Al₂Ni₃V (space group P4/mmm), neutral v(Ni), Wyckoff position 1d at (0.5, 0.5, 0.5), in the Ni-rich limit by r2SCAN => formation energy 1.10 eV
Co₂HfSi₂ (space group I4/mmm), neutral V(Hf), Hf-rich conditions by r2SCAN => formation energy 3.98 eV
Sc₅Cu₅O₁₃ (space group P1), neutral V(O), 1a site (0.9, 0.05, 0.8), O-rich conditions by r2SCAN => formation energy 1.34 eV
Ti₃Ba₃O₈ (space group P-1), neutral V(O), Wyckoff position 2i (0.17, 0.66, 0.34), O-rich limit by r2SCAN+U => formation energy 6.28 eV
SrGaGe (space group P63/mmc), neutral Sr vacancy, site 2b at 0 0 0.25, Sr-rich by r2SCAN => formation energy 2.36 eV
SnNiLa (space group Pnma), neutral V(Sn), Sn-rich conditions by r2SCAN => formation energy 2.43 eV
Sr₄BaO₅ (space group C2/m), neutral V(Sr), Wyckoff position 4i (0.2, 0, 0.8), Sr-rich limit by r2SCAN => formation energy 7.93 eV
KVH₂P₂O₆ (space group Cmc2₁), neutral v(V), V-rich conditions by r2SCAN+U => formation energy 7.55 eV
Au₂PtSc₈ (space group C2/m), neutral V(Sc), Wyckoff position 4i (0.09, 0, 0.45), Sc-rich limit by r2SCAN => formation energy 1.52 eV
ZnRh2O4 (space group Fd-3m), neutral O vacancy, O-rich by r2SCAN => formation energy 3.27 eV
BaCu(CO3)F2 (space group Pbcm), neutral Ba vacancy, Ba-rich by r2SCAN => formation energy 9.62 eV
SnZn₂GeN₄ (space group I-4), neutral V(N), N-rich conditions by r2SCAN => formation energy 1.71 eV
Sr8Cu3In4N5 (space group Immm), neutral N vacancy, site 8l at 0 0.15 0.19, N-rich by r2SCAN => formation energy 2.39 eV
W₂Ba₃O₉ (space group R-3c), neutral V(Ba), Ba-rich conditions by r2SCAN => formation energy 9.59 eV
BaCu2O2 (space group I41/amd), neutral O vacancy, O-rich by r2SCAN => formation energy 4.19 eV
KH₂PO₄ (space group Fdd2), neutral V(P), P-rich conditions by r2SCAN => formation energy 10.59 eV